Computed values

| Crystal | Space group | System | Theory | Remark | Result |
|---|---|---|---|---|---|
| anatase TiO2 | I4_1/amd | Ru_{i} | DFT-r2SCAN | the guest may have taken a host atom's site | nearest-neighbor Ru-O distance (charge state +5) 1.85 Å; nearest-neighbor Ru-O distance (charge state +4) 1.92 Å |
| tausonite (TiSrO3) | - | Ru_{Sr} | DFT-r2SCAN | - | nearest-neighbor Ru-O distance (charge state -2) 2.10 Å; Δr(Ru) from the lattice site, q = -2 1.65 Å |
| TiZrPb2O6 | R3m | Ru_{Ti} | DFT-r2SCAN | - | nearest-neighbor Ru-O distance (charge state +1) 1.93 Å; Δr(Ru) from the lattice site, q = +1 0.09 Å; nearest-neighbor Ru-O distance (charge state 0) 1.96 Å; Δr(Ru) from the lattice site, q = 0 0.10 Å; nearest-neighbor Ru-O distance (charge state -1) 2.03 Å; Δr(Ru) from the lattice site, q = -1 0.10 Å |
| wurtzite BeO | P63mc | interstitial Ru | DFT-HSE06 | - | nearest-neighbor Ru-O distance (charge state +4) 1.86 Å; nearest-neighbor Ru-O distance (charge state +3) 1.94 Å; nearest-neighbor Ru-O distance (charge state +2) 2.01 Å; nearest-neighbor Ru-O distance (charge state +1) 2.04 Å; nearest-neighbor Ru-Be distance (charge state 0) 1.89 Å; nearest-neighbor Ru-Be distance (charge state -1) 1.86 Å |
| monoclinic ZrO2 | - | Ru_{i} | DFT-HSE06 | - | nearest-neighbor Ru-O distance (charge state +5) 1.88 Å; nearest-neighbor Ru-O distance (charge state +4) 1.89 Å; nearest-neighbor Ru-O distance (charge state +3) 1.97 Å; nearest-neighbor Ru-O distance (charge state +2) 2.03 Å; nearest-neighbor Ru-O distance (charge state +1) 2.06 Å; nearest-neighbor Ru-O distance (charge state 0) 2.07 Å |
| cubic In2O3 | - | Ru_{In}, Wyckoff 8a site, 6-fold coordinated by O, mean neighbour distance 2.18 Å | DD-RSH-CAM | - | nearest-neighbor Ru-O distance (charge state 0) 2.09 Å; Δr(Ru) from the lattice site, q = 0 0.00 Å |
| α-SnO | - | Ru_{i} | DFT-HSE06 | - | nearest-neighbor Ru-O distance (charge state +2) 2.17 Å; nearest-neighbor Ru-O distance (charge state +1) 2.17 Å; nearest-neighbor Ru-O distance (charge state 0) 2.27 Å |
| ζ-Nb2O5 | - | Ru_{Nb} | DFT-HSE06 | - | nearest-neighbor Ru-O distance (charge state +3) 1.68 Å; Δr(Ru) from the lattice site, q = +3 0.21 Å; nearest-neighbor Ru-O distance (charge state +2) 1.72 Å; Δr(Ru) from the lattice site, q = +2 0.15 Å; nearest-neighbor Ru-O distance (charge state +1) 1.70 Å; Δr(Ru) from the lattice site, q = +1 0.13 Å |
| alpha-Al2O3 | R-3c | Ru on Al's site | DFT-r2SCAN | - | nearest-neighbor Ru-O distance (charge state +2) 1.90 Å; Δr(Ru) from the lattice site, q = +2 0.04 Å; nearest-neighbor Ru-O distance (charge state +1) 1.94 Å; Δr(Ru) from the lattice site, q = +1 0.05 Å; nearest-neighbor Ru-O distance (charge state 0) 2.01 Å; Δr(Ru) from the lattice site, q = 0 0.02 Å |